{"formula": "yttrium digermanate", "sg": "P4₃2₁2, tetragonal", "xc": "r2SCAN meta-GGA", "mean phonon frequency (Y) [cm-1]": 193, "mean phonon frequency (Ge) [cm-1]": 302, "mean phonon frequency (O) [cm-1]": 453}
{"formula": "SbP5", "sg": "Cm", "xc": "r2SCAN+rVV10 and r2SCAN", "elastic constant (C46) [GPa]": 5.7}